Crystal & Space group & Case & Theory & Result \\
\hline
MgW2O6 & Pmn2_1, #31 & - & r2SCAN+U & u_rms(Mg) along a at 298 K 0.086 angstrom; rms displacement u_rms of Mg along [010] at T = 298 K 0.081 angstrom; rms vibrational amplitude of magnesium in the c direction at 298 K 0.080 angstrom; u_rms(W) along a at 298 K 0.053 angstrom; rms displacement u_rms of W along [010] at T = 298 K 0.052 angstrom; rms vibrational amplitude of tungsten in the c direction at 298 K 0.055 angstrom \\
Mo3P & I-42m, #121 & - & DFT-r2SCAN & chroma C* 3 \\
Ca2Pt4AuSi3 & P-4m2 & - & DFT-r2SCAN & zz component of the Au electric-field-gradient tensor in its principal axis system -0.94 ×10²¹ V/m²; Au quadrupolar asymmetry parameter η_Q 0.00 \\
Ir2TiGe & I4/mmm, #139 & - & DFT-r2SCAN & zz component of the Ir electric-field-gradient tensor in its principal axis system 4.10 ×10²¹ V/m²; Ir quadrupolar asymmetry parameter η_Q 0.00; magnitude of C_Q(Ir) 80.9 MHz; position of the highest-frequency peak in the iridium NQR spectrum 40.4 MHz \\
Mo2O4(PO4) & P2_12_12_1, #19 & - & r2SCAN+U & elastic stiffness constant C13 10.7 GPa \\
AgCu2SbSe4 & I-42m, #121 & hole carriers & HSE06+SOC & Seebeck coefficient (1e+18 cm⁻³ doping, 900 K) -71 μV/K; Seebeck coefficient (1e+19 cm⁻³ doping, 900 K) 162 μV/K; Seebeck coefficient (1e+20 cm⁻³ doping, 900 K) 278 μV/K; Seebeck coefficient (1e+21 cm⁻³ doping, 900 K) 134 μV/K \\
Ca2IrPd3Sn4 & P-4m2, #115 & - & DFT-r2SCAN & zz component of the Ir electric-field-gradient tensor in its principal axis system -3.63 ×10²¹ V/m²; Ir quadrupolar asymmetry parameter η_Q 0.00 \\
Ba2AuGaTe5 & Cmc21 & - & r2SCAN+rVV10 & zz component of the Au electric-field-gradient tensor in its principal axis system 28.3 ×10²¹ V/m²; Au quadrupolar asymmetry parameter η_Q 0.15; magnitude of C_Q(Au) 374 MHz; position of the highest-frequency peak in the gold NQR spectrum 188 MHz \\
Mg4TiN4 & P-1, #2 & chromium substitutional on magnesium, Wyckoff site 2i, x = 0.25, y = 0.74, z = 0.5 & r2SCAN with HSE06 band edges & zero-phonon line (ZPL) for hole capture at q = +1 1.41 eV; Franck–Condon relaxation energy on hole trapping by the +1 charge state 0.64 eV; average phonon energy for hole capture in charge state +1 64 meV; lower-bound estimate of the Huang–Rhys parameter S for hole trapping in charge state +1 10.0; ΔE_b (classical, nonradiative hole capture, q = +1) 0.23 eV; free-to-bound emission peak (radiative hole capture, initial q = +1) 0.77 eV \\
Mg2Pd2Al & Immm, #71 & - & DFT-r2SCAN & visible light transmission (VLT) through a 10 nm film 38 % \\
BaBiPtO6 & P312, #149 & - & DFT-HSE06 & magnitude of the largest Pt magnetic moment within atomic spheres 0.40 μ_B; magnitude of the largest O magnetic moment within atomic spheres 0.21 μ_B \\
Cu2Ga2Te3S & C2 & - & r2SCAN+rVV10 & u_rms(Cu) along a at 298 K 0.123 angstrom; rms displacement u_rms of Cu along [010] at T = 298 K 0.121 angstrom; rms vibrational amplitude of copper in the c direction at 298 K 0.125 angstrom; u_rms(Ga) along a at 298 K 0.100 angstrom; rms displacement u_rms of Ga along [010] at T = 298 K 0.104 angstrom; rms vibrational amplitude of gallium in the c direction at 298 K 0.103 angstrom \\